DFT results

Task: estimate the DFT (r2SCAN) result for H at the Σ3 (112)[1-10] symmetric tilt grain boundary in fcc Cu (most stable interstitial site, one solute atom per 0.63 nm²) (remark: this method missed its lab check).
Answer: energy of the segregated solute minus that of the solute on an interstitial site in bulk Cu -0.07 eV